Simulation summary

C3 P1 V6 in #146 by hybrid DFT (HSE06) -> density of states within about 0.2 eV of the Fermi level 0.368 states/eV per atom